crystal  symmetry  case  method  remark  result
pristine TiN (100) facet  -  N atom (bonded to 2 C and Ta, and to Ti of the surface; one of 3 alike) of intact adsorbed Ta(NMe2)5, θ = 0.86 nm⁻²  PBEsol ΔSCF on r2SCAN+rVV10 geometries  not checked against measurements  core-level N 1s binding-energy shift (relative to N bonded to 2 C and Ta in gaseous Ta(NMe2)5, a mean over 5 such atoms, after adding the adsorbate-free surface's work function) -1.17 eV
initially pristine (10-10) surface of β-Si₃N₄ in which 2.3 nitrogen atoms per nm² have each been exchanged for 3 Br  -  reaction N(surface) + 3 HBr(g) → 3 Br(surface) + NH3(g), in-plane supercell area: 1.32 nm2  RPBE//r2SCAN+rVV10  not checked against measurements; a rebuilt layer, which a real surface needn't reach  mean reaction energy (from zero up to this coverage) -3.61 eV; mean reaction energy (from 1.5 per nm² up to this coverage) -1.38 eV
Si(111):H  -  reaction Cl(g) + H* → HCl(g) (abstraction by a radical) at a surface Si atom, computational cell spanning 1.15 nm^2  r2SCAN+rVV10  this method missed its lab check on barriers; a lower path may exist; a state is metallic, and so sensitive to the k-mesh; other bonds change too  transition-state energy (relative to the separated reactants) -0.82 eV; reverse barrier (from the adsorbed products) 0.48 eV
hexagonal La₂O₃  P-3m1  Cr atom occupying a La lattice site, charge -2, spin 5/2, about C1 symmetry, nucleus: O with 1 Cr at 2.03 Å and 3 La at 2.35 to 2.43 Å, 2.03 Å from the atom with the most spin, mean of 2 alike  PBEsol on HSE06 geometries  this charge is never the stable one; the ground state is unsure  isotropic ¹⁷O hyperfine coupling a 1.12 MHz; axial ¹⁷O hyperfine coupling b (A∥ = a + 2b) 1.08 MHz; quadrupole coupling eQVzz/h of ¹⁷O -1.58 MHz; net spin on the atom (in its Voronoi cell) 0.090 electrons
bare GaAs(110)  -  F atom (in FN; bonded to N) of reacted NF3 (split into FN (on As and Ga) and 2 × F (on Ga)), coverage 0.74 per nm²  r2SCAN on r2SCAN+rVV10 geometries  other products may be lower  Bader charge of F (ground state) -0.32 e
amorphous In-Ga-Zn oxide (In:Ga:Zn = 1:3:6)  -  Ga atom (with a share of the trapped electrons; neighbours O at 1.92, 1.93 and 1.94 Å; nearest metal Zn at 2.41 Å; 3.89 Å from the defect) at an O vacancy holding one H (charge -1; as H on metal; the missing O was bonded to 1 Ga and 3 Zn; nearest metals Ga at 1.8 Å, Zn at 2.0 Å, Zn at 2.0 Å, Zn at 2.6 Å and In at 3.3 Å)  r²SCAN  not checked against measurements; a learned potential made the glass; it may ionize in a larger cell; metals trap two of the electrons, and in HSE06 such forms are almost never as stable as charge +1; without the cell's charged background, about 0.2 eV higher per unit of positive charge; with the core hole its sign may differ  initial-state Ga 1s binding-energy shift (relative to its element's mean in the defect-free film) -0.29 eV; initial-state Ga 1s binding-energy shift (relative to the same atom without the defect) -0.33 eV
monoclinic HfO₂  -  Si atom occupying a Hf lattice site adjacent to Cu in an interstitial position, charge 0, spin 1/2, about C1 symmetry, nucleus: Si with 3 O at 1.64 to 1.67 Å, 1 Cu at 2.16 Å and 1 Hf at 2.85 Å, part of the defect, 2.16 Å from the atom with the most spin  r2SCAN on HSE06 geometries  -  net spin on the atom (in its Voronoi cell) 0.285 electrons
a-In-Ga-O (cation ratio In:Ga = 2:1)  -  In atom (bonded to 5 O; 3.94 Å from the defect) at an O vacancy holding one H (charge +1; as H on metal; the missing O was bonded to 2 In and 1 Ga; nearest metals In at 1.9 Å, Ga at 2.0 Å, In at 2.5 Å, In at 3.4 Å and In at 3.4 Å)  r²SCAN  such values missed their lab check, which had only other elements; a learned potential made the glass  quadrupole coupling C_Q of ¹¹⁵In 121 MHz; field-gradient asymmetry η 0.60
ordered Ga₀.₇₅Al₀.₂₅P  P-43m  C in an interstitial position, atomically ordered alloy  r2SCAN with HSE06 band edges  a lower state may be missing  zero phonon line (hole capture at charge -1) 1.45 eV; relaxation energy (hole capture at charge -1) 0.32 eV; mean phonon energy (hole capture at charge -1) 51 meV; lower bound on the Huang Rhys factor (hole capture at charge -1) 6.3; classical barrier to nonradiative capture (hole capture at charge -1) 0.99 eV; emission width at 300 K (hole capture at charge -1) 0.35 eV
layered hexagonal polymorph of AlN (kept unbuckled) with magnesium on 6.25% of the metal sites and 2.08% of the nitrogen sites vacant for charge balance  -  cell and ions relaxed to zero stress, single Al₄₅Mg₃N₄₇ SQS cell  LDA  the same calculation in HSE06 missed its lab check  calculated band gap (counting any defect levels) 1.0 eV
vacant oxygen site near the boundary between the Al₂O₃ overlayer and gallium-terminated GaAs(001)  -  0.1 Å into the amorphous Al2O3 from interface 2, the lower cation-terminated (001) face of GaAs against Al2O3, at a site bonded to 1 Al + 2 Ga, Fermi level at the VBM of GaAs, against O2 molecules  r²SCAN  one site in one model; a lower structure may be missing; not checked against measurements  formation energy (charge +2) 4.34 eV
Al(CH₃)F₂(a) → Al(CH₃)F(a) + F(a) on RuAl(110)-Al/Ru  -  -  rev-vdW-DF2  -  Al-F distance in the transition state (breaking bond) 2.89 Å; magnitude of the transition state's imaginary frequency (rigid slab) 10 cm-1; net Bader charge on the adsorbate in the transition state -0.19 e; zero-point correction to the forward barrier -0.03 eV
the gas-phase addition VOCl3 + HI → V(OH)Cl3I  -  -  r2SCAN-D4//ωB97X-D3(BJ)  not checked against measurements  activation enthalpy at 298 K (from separated reactants, singlet path) 71.2 kJ/mol
reaction Ni(iPr-dad)2(g) + 24 N2O(g) → Ni(s) + 12 CO2(g) + 4 HCN(g) + 14 H2(g) + 24 N2(g)  -  iPr-dad: 1,4-diisopropyl-1,4-diazabutadiene  r2SCAN+rVV10//rev-vdW-DF2  this method missed its lab check, putting depositions too far uphill  electronic reaction energy -45.18 eV; reaction free energy with each gas at 1 bar (200 °C) -68.85 eV; reaction free energy with each gas at 1 bar (300 °C) -72.92 eV; reaction free energy with each gas at 1 bar (400 °C) -77.07 eV
pristine Ru(0001) slab  -  band of the C-O stretch of O bonded to C and Ru (2 modes per cell) at the reacting site after the step W(CO)5* → W(CO)4* + CO* (earlier: W(CO)6 dissociates at its bond to CO), slab model with a cell area of 1.0 nm²  r2SCAN+rVV10  not checked against measurements; the product may have lower forms  infrared intensity (per cell, field normal to the surface) 6.9 km/mol
pristine copper (111) substrate  -  surface Cu atom (bonded to 9 Cu, and to Cl and Ta of the adsorbate; 0.1 Å above the adsorbate-free surface's top heavy atom; one of 3 alike) beside the adsorbed product of the step TaCl5 → TaCl4* + Cl*, θ = 1.14 nm⁻²  r2SCAN on r2SCAN+rVV10 geometries  the product may have lower forms  Bader charge of Cu (ground state) 0.10 e; Bader charge of Cu (with the core hole, counting its charge) 0.60 e; range of the initial-state Cu 2p3/2 shifts over the like atoms (highest less lowest) 0.22 eV
added chlorine atom in amorphous Ru₇₀Ta₃₀  -  in one cell, at the highest saddle of the easiest endless path, with nearby atoms Ru 2.27, Ru 2.28, Ru 2.31, Ta 2.46, Ru 2.60, Ru 2.69, Ta 2.93 Å away  r²SCAN  a learned potential made the glass  Bader charge of Cl -0.67 e; rough partial volume of Cl 15.8 Å³; largest displacement of a host atom (one of Ta) 0.94 Å
rhombohedral LaAlO3  R-3c  Ca on La's site next to interstitial H, in its lowest form at each charge  HSE06  the pair may not be bound; not checked against measurements  transition level above valence band (0/-2) 4.58 eV
ZrSiO₄  I4₁/amd  F atom occupying an O lattice site adjacent to a P atom occupying a Si lattice site, charge +1, spin 1/2, about Cs symmetry, nucleus: F with 2 Zr at 2.09 to 2.23 Å and 1 O at 2.40 Å, part of the defect, 2.65 Å from the atom with the most spin  PBEsol on HSE06 geometries  this charge is never the stable one; in a test radical the isotropic part was over 25% off the all-electron value  isotropic ¹⁹F hyperfine coupling a 1.18 MHz; axial ¹⁹F hyperfine coupling b (A∥ = a + 2b) 2.86 MHz
silicon (100) surface in the 2×1 reconstruction with one chlorine atom bonded to each dimer atom  -  C atom (bonded to 2 H, and to Cl and Si of the surface) of intact adsorbed CH2, θ = 0.85 nm⁻²  PBEsol ΔSCF on r2SCAN+rVV10 geometries  not checked against measurements; at best metastable, as a reacted form is lower; less sure, as electrons probably drifted into a level that the hole pulls down  core-level C 1s binding-energy shift (relative to C bonded to 4 H in gaseous CH4) 0.11 eV
amorphous mixed oxide of indium, gallium and zinc in the atomic proportions 3:2:1  -  O atom (neighbours Ga at 1.91 Å (which has 5 O), Zn at 1.97 Å (4 O), Ga at 1.98 Å (4 O), In at 2.23 Å (6 O); 2.34 Å from the defect) at an O vacancy (charge 0; the missing O was bonded to 1 In, 2 Ga and 1 Zn; nearest metals In at 1.6 Å, Ga at 1.6 Å, Ga at 2.7 Å, Zn at 3.1 Å and Ga at 3.2 Å)  r²SCAN  such values missed their lab check; a learned potential made the glass; the structure isn't a minimum in HSE06; the sign means little, as η is near 1  quadrupole coupling C_Q of ¹⁷O -2.14 MHz; field-gradient asymmetry η 0.90
dissociation of adsorbed Mo((CH₃)₃CN)2Cl₂ into Mo((CH₃)₃CN)Cl₂* plus (CH₃)₃CN* on molybdenum ((110) facet) preloaded with 24.0 B per square nanometre  -  periodic surface cell of 1.75 square nanometres  rev-vdW-DF2  this method missed its lab check on clean surfaces' barriers; the barrier may be far too high, as the path may not begin at the reactant's lowest pose; the search may have missed a lower arrangement of the layer  energy of the transition state relative to the gas-phase reactant -1.20 eV
wurtzite GaN alloyed with Zn and Ti at 8.33% and 8.33% of the cation sites, respectively  -  (0001) film, 0% biaxial strain, one Ga₄₀Zn₄Ti₄N₄₈ SQS, lowest-barrier unconstrained switching path found, 48 f.u.  HSE06 on r2SCAN+rVV10 geometries  not checked against measurements  switching barrier 97.4 meV per formula unit
aqueous cleavage of the Zn-O bond of Zn(OH)(H2O)2-OSn(OH)3 (a cluster model of an oxide of In, Ga, Zn or Sn, such as IGZO or ITO) by water  -  neat H₂O, hydrolytic route, 3 added explicit H₂O  r2SCAN-D4/SMD//B3LYP-D4  this method missed its lab check; includes the metal's uptake of water; the metal may hold too few waters; forms with a further bridge, which can be much lower, were left out  Gibbs energy of the reactant complex relative to the separated reactants (25 °C) -111.9 kJ/mol; Gibbs energy of the transition state relative to the separated reactants (Zn-O breaks, 25 °C) -78.1 kJ/mol; Gibbs energy of the product complex relative to the separated reactants (25 °C) -81.8 kJ/mol